1. Be1 O1 Se1 [P2_13, No. 198]: r²SCAN electron band mass 0.69 mₑ
2. cinnabar (HgS) [P3221], Pd substituting for Hg, 1 in 12: r2SCAN0 calculated widest band gap in the vicinity of the Fermi level 2.172 eV, calculated ε(lowest unoccupied) − ε(highest occupied) 2.172 eV [experiment: undoped HgS (α (cinnabar, hexagonal), P3121): band gap 2.0 eV]
3. Cl6 K2 Pu1 [C2/m, No. 12]: LDA+U maximum local spin moment 3.999 Bohr magnetons
4. Al4 Ga3 P7 [Imm2, No. 44], indium atom occupying an aluminum lattice site (site 1 of 2), site fraction 1/8: WC (remark: doubtful: it includes the strain energy of another functional's geometry) substitution energy E_sub 0.87 eV